Simulation summary

zinc-blende GaSb (space group #216), Ga-site Zr, each chemical potential set to the energy per atom of the pure element by r2SCAN+rVV10 with HSE06 band edges (remark: an unsure finite-size correction; not checked against measurements) -> formation energy with Fermi level in mid gap 1.28 eV, most stable charge with Fermi level in mid gap 0.00 e
alpha-AlF3 (space group #167), Al-site Co, each chemical potential set to the energy per atom of the pure element by HSE06 (remark: a hybrid suits this metal reservoir poorly; not checked against measurements) -> formation energy with Fermi level in mid gap 5.74 eV, most stable charge with Fermi level in mid gap -1 e, formation energy with Fermi level at valence band top (charge +1) 5.08 eV, formation energy with Fermi level at valence band top (charge 0) 6.12 eV, formation energy with Fermi level at valence band top (charge -1) 11.00 eV
greenockite (CdS), Cd-site W, each chemical potential set to the energy per atom of the pure element by r2SCAN+rVV10 with HSE06 band edges (remark: not checked against measurements) -> formation energy with Fermi level in mid gap 2.46 eV, most stable charge with Fermi level in mid gap 2 e
ordered Hf0.5Zr0.5O2 (space group #2), O-site P, at the 2i position of the ordered alloy, a site surrounded by 1 Hf, 2 Zr and 1 O atoms at 2.20 Å on average, with chemical potentials set to their elemental values by rev-vdW-DF2 with HSE06 band edges (remark: not checked against measurements) -> formation energy with Fermi level in mid gap 7.09 eV, most stable charge with Fermi level in mid gap 3 e
ferroelectric TaLiO3, O-site Cl, each chemical potential set to the energy per atom of the pure element by rev-vdW-DF2 with HSE06 band edges (remark: not converged with the cell's size; not checked against measurements) -> formation energy with Fermi level in mid gap 2.27 eV, most stable charge with Fermi level in mid gap 1 e
anatase TiO2 (space group I41/amd), Li on Ti's site, with the pure elements as reservoirs by rev-vdW-DF2 with HSE06 band edges (remark: not checked against measurements) -> formation energy with Fermi level in mid gap 6.98 eV, most stable charge with Fermi level in mid gap -3 e
ordered GeSe0.75S0.25 (space group #2), Cl interstitial, ordered structure, atoms exchanged with the bulk elements by HSE06 (remark: a lower state may be missing; not checked against measurements) -> formation energy with Fermi level in mid gap 0.32 eV, most stable charge with Fermi level in mid gap -1 e, formation energy with Fermi level at valence band top (charge +1) -0.23 eV, formation energy with Fermi level at valence band top (charge -1) 1.05 eV
GaInZnO4 (space group #160), Zn-site vanadium, each chemical potential set to the energy per atom of the pure element by rev-vdW-DF2 with HSE06 band edges (remark: an unsure finite-size correction; not checked against measurements) -> formation energy with Fermi level in mid gap -4.50 eV, most stable charge with Fermi level in mid gap 3 e
cuprite Cu2O, Cu-site Co, each chemical potential set to the energy per atom of the pure element by rev-vdW-DF2 with HSE06 band edges (remark: not checked against measurements) -> formation energy with Fermi level in mid gap 0.83 eV, most stable charge with Fermi level in mid gap 0.00 e
alpha-GeTe, Ge-site Re, each chemical potential set to the energy per atom of the pure element by rev-vdW-DF2 with HSE06 band edges (remark: not checked against measurements) -> formation energy with Fermi level in mid gap 3.02 eV, most stable charge with Fermi level in mid gap 0.00 e
o-HfO2 (space group #29), Au interstitial, each chemical potential set to the energy per atom of the pure element by r2SCAN with HSE06 band edges (remark: a lower state may be missing; not checked against measurements) -> formation energy with Fermi level in mid gap 7.47 eV, most stable charge with Fermi level in mid gap 1 e
3C-SiC (space group F-43m), interstitial Mo, with the pure elements as reservoirs by HSE06 (remark: a lower state may be missing; a hybrid suits this metal reservoir poorly; not checked against measurements) -> formation energy with Fermi level in mid gap 8.57 eV, most stable charge with Fermi level in mid gap 1 e, formation energy with Fermi level at valence band top (charge +3) 6.12 eV, formation energy with Fermi level at valence band top (charge +2) 6.62 eV, formation energy with Fermi level at valence band top (charge +1) 7.46 eV, formation energy with Fermi level at valence band top (charge 0) 9.03 eV
wurtzite ZnO, N interstitial, each chemical potential set to the energy per atom of the pure element by r2SCAN with HSE06 band edges (remark: a lower state may be missing; not checked against measurements) -> formation energy with Fermi level in mid gap 3.58 eV, most stable charge with Fermi level in mid gap 1 e
Al7BN8 (space group Cm), Zr on Al's site, an ordered alloy, on the 4b site with 4 N neighbours at a mean 1.90 Å, with the pure elements as reservoirs by rev-vdW-DF2 with HSE06 band edges (remark: not checked against measurements) -> formation energy with Fermi level in mid gap 0.96 eV, most stable charge with Fermi level in mid gap 1 e
diamond-cubic Ge (space group #227), substitutional As impurity, each chemical potential set to the energy per atom of the pure element by r2SCAN with HSE06 band edges (remark: an unsure finite-size correction; not checked against measurements) -> formation energy with Fermi level in mid gap 0.44 eV, most stable charge with Fermi level in mid gap 1 e
B-Ta2O5, O-site P, occupying 8f with 2 Ta neighbours averaging 1.92 Å, pure elements as chemical-potential references by rev-vdW-DF2 with HSE06 band edges (remark: a lower state may be missing; an unsure finite-size correction; not checked against measurements) -> formation energy with Fermi level in mid gap 2.06 eV, most stable charge with Fermi level in mid gap 7 e